Compound, Space group, Case, Functional, Result
orthorhombic Rh2Ni3, "Immm, no. 71", under biaxial strain of -1% in the (100) plane, SevenNet-l3i5 (machine-learned potential), "elastic strain energy 2.759 meV atom⁻¹; average in-plane normal stress (+ tensile, − compressive) -3.536 GPa"
LaFClI, R3m, -0.75% biaxial strain in the (0001) plane, PET-MAD-S 1.6+D3(BJ) (machine-learned potential), "elastic strain energy 1.209 meV atom⁻¹; average in-plane normal stress (+ tensile, − compressive) -0.974 GPa"
tetragonal NbAs, "I41md, no. 109", under biaxial strain of +2.4% in the (100) plane, PET-MAD-S 1.6 (machine-learned potential), "elastic strain energy 13.68 meV atom⁻¹; average in-plane normal stress (+ tensile, − compressive) 5.067 GPa"
trigonal Ga2AlP3, "P3m1, no. 156", under biaxial strain of -1% in the (0001) plane, DFT (PBEsol), "elastic strain energy 2.703 meV atom⁻¹; average in-plane normal stress (+ tensile, − compressive) -2.000 GPa"
2H-CrS2, -, sheared by +1.8% between the [11-20] and [0001] axes, DFT-LDA, elastic strain energy 0.107 meV atom⁻¹; shearing stress 0.120 GPa
rhombohedral Mg2Cd3SeTe4, "R3m, no. 160", "+2.4% biaxial strain parallel to (10-10), zero out-of-plane strain", r2SCAN meta-GGA, "elastic strain energy 10.63 meV atom⁻¹; average in-plane normal stress (+ tensile, − compressive) 2.026 GPa"
cubic Ca6ZrSe8, "Fm-3m, no. 225", under biaxial strain of -2.4% in the (111) plane, DFT (PBEsol), "elastic strain energy 8.385 meV atom⁻¹; average in-plane normal stress (+ tensile, − compressive) -2.193 GPa"
cubic Mg4SSe3, "Pm-3m, no. 221", under uniaxial strain of -1% in the [001] direction, PET-OMat-S (machine-learned potential), elastic strain energy 0.664 meV atom⁻¹; uniaxial normal stress (compression negative) -1.080 GPa